MACE-MPA-0 (machine-learned potential) run on Co7Ag [Fm-3m, #225], lattice parameters set to Co7Cu values (remark: without LO-TO splitting) finished: highest zone-center phonon = 328 cm-1